Compound & Symmetry & Case & Theory & Remark & Result \\
\hline
rhombohedral Al1 Ga2 In1 O6 & No. 146 & - & PBE & - & lowest zone-centre optic mode frequency (negative when imaginary) 142.2 1/cm; average high-frequency dielectric constant 4.332; n$_{avg}$ (long-wavelength limit, mean over directions) 2.081; n$_{e}$ − n$_{o}$ -0.022 \\
ZrWS4 & P-6m2 & - & PBE+D3(BJ) & - & a-axis length 3.329 angstrom; cell length c 12.06 angstrom; mass per unit volume 5.786 g/cc; average nearest-neighbor distance ⟨d$_{NN}$⟩ 2.484 angstrom; shortest bond length from S to its first coordination sphere 2.447 angstrom; largest S–ligand distance in the first coordination shell 2.521 angstrom \\
hexagonal Nb2 Se3 Te1 & No. 187 & P3m1 configuration, 15% heteroatomic pairs & PBE & doubtful: it includes the strain energy of another functional's geometry & E$_{f}$ -0.69 eV/atom \\
tetragonal Cd1 Ge1 O3 Zn1 & No. 99 & - & r2SCAN+rVV10 & - & mass per unit volume 5.867 g/cc; average nearest-neighbor distance ⟨d$_{NN}$⟩ 2.092 angstrom; a-axis length 3.939 angstrom; cell length c 10.89 angstrom; average distance from the Ge site to its 4 nearest neighbors 2.169 angstrom \\
hexagonal Co2 Mo1 & No. 194 & - & EAM (force field) & - & elastic stiffness constant C$_{44}$ 44.58 GPa; polycrystalline Poisson's ratio ν (Hill average) 0.347; polycrystalline longitudinal sound velocity 5.281 km/s; shear sound speed (polycrystalline) 2.558 km/s; elastic Debye temperature θ$_{D}$ 363.8 K \\
CoAu2AgSn4 & P2/m & -1% uniaxial strain along [010] & MACE-MPA-0 (machine-learned potential) & - & average volume per atom 21.9 Å^3/atom \\
orthorhombic Co2 Mn2 N1 & No. 65 & - & r2SCAN & doubtful: it includes the strain energy of another functional's geometry & E$_{f}$ -0.21 eV/atom \\
YGaAl2N4 & Cm & on the lattice of InGaAl2N4 & PBEsol & without LO-TO splitting & ω$_{max}$(Γ) 758 1/cm \\
orthorhombic Al1 N4 Y3 & No. 65 & ordered Imma structure & PW91 & - & computed electronic band gap 0.41 eV \\
trigonal Al1 In2 Sb3 & No. 156 & in the Ga$_{2}$AlSb$_{3}$ lattice & BLYP & doubtful: the gap is so narrow that the bands may be crossed or inverted & computed minimum direct band gap 0.141 eV \\
CuPt-ordered GaAlAs2 & R3m & at 0.5 GPa & PBEsol & - & computed electronic band gap 0.64 eV \\
VMoN2 & P-6m2 & -1% biaxial strain in the (0001) plane & PBEsol & - & strain component in the direction normal to (0001) 0.511 % \\
Ti2VCN2 & C2/m & Immm order & PBEsol & - & N(E) within ~0.4 eV of E$_{F}$ 0.450 states/eV per atom \\
natrite (disodium carbonate) & - & under uniaxial strain of +3% in the [001] direction & PBEsol & - & electron effective mass 0.61 m₀ \\
rhombohedral lithium aluminum ditelluride & No. 166 & - & GW (G0W0@PBE) & - & computed minimum direct band gap 1.328 eV \\
orthorhombic Ru2 Si1 & No. 62 & (100) plane strained biaxially by +2%, remaining dimensions unchanged & PBEsol & - & N(E) within ~0.4 eV of E$_{F}$ 0.829 states/eV per atom; energy relative to the unstrained structure 21.02 meV per atom; mean in-plane stress σ$_{∥}$ (positive = tensile) 12.33 GPa \\
rhombohedral zinc silicon nitride & No. 160 & - & optB88-vdW & - & average volume per atom 10.8 Å^3/atom \\
rhombohedral Si7 Sn3 & No. 160 & - & r2SCAN & - & computed minimum direct band gap 0.368 eV \\
CdHg5S6 & Pm & - & Stillinger-Weber (force field) & - & average volume per atom 25.1 Å^3/atom \\
Cd3ZnS3Se & P3m1 & - & PBE & - & electron effective mass 0.11 m₀ \\
BiSbTe2 & P3m1 & -2.4% biaxial strain in the (0001) plane & PBE+D3 & - & average volume per atom 33.0 Å^3/atom \\
orthorhombic Cu2 Pt1 & No. 71 & - & PBE & - & N(E) within ~0.2 eV of E$_{F}$ 0.424 states/eV per atom; Fermi velocity averaged over the Fermi surface 6.337 10⁵ m/s \\
Co4Pd & Cmcm & -1.5% uniaxial strain along [100] & PBE & - & a-axis length 12.93 angstrom; lattice constant b 4.436 angstrom; cell length c 4.128 angstrom; mass per unit volume 9.597 g/cc; average nearest-neighbor distance ⟨d$_{NN}$⟩ 2.432 angstrom; shortest bond length from Co to its first coordination sphere 2.398 angstrom \\
hexagonal Al1 B3 N4 & No. 187 & - & PBE0 & - & computed minimum direct band gap 4.456 eV \\
Pb3CdSnS5 & I4mm & - & PBEsol & - & average volume per atom 24.3 Å^3/atom \\
tetragonal Ag1 Cu1 Sn1 & No. 107 & - & PW91 & - & N(E) within ~0.2 eV of E$_{F}$ 0.281 states/eV per atom; Fermi velocity averaged over the Fermi surface 10.54 10⁵ m/s \\
NiSe & P42/mmc & +3% uniaxial strain along [001] & r2SCAN & doubtful: the average over energy may be far from the value at the Fermi level itself, and can even change the other way & N(E) within ~0.2 eV of E$_{F}$ 0.548 states/eV per atom \\
cubic CsO$_{4}$Cl & - & (001) plane strained biaxially by +2.4%, remaining dimensions unchanged & PBE & - & energy relative to the unstrained structure 0.649 meV per atom; mean in-plane stress σ$_{∥}$ (positive = tensile) 0.504 GPa \\
trigonal Cd1 Hg1 S1 Te1 & No. 156 & (0001) plane strained biaxially by -1.5%, remaining dimensions unchanged & vdW-DF-C09 & - & energy relative to the unstrained structure 4.598 meV per atom; mean in-plane stress σ$_{∥}$ (positive = tensile) -1.784 GPa \\
trigonal In1 N3 Sc2 & No. 164 & - & PBE & - & average volume per atom 12.0 Å^3/atom \\
CdSnSTe & R3m & - & LDA & - & E$_{f}$ -0.38 eV/atom \\
tetragonal Ca4 O5 Zn1 & No. 87 & - & PBE & - & electron effective mass 0.40 m₀ \\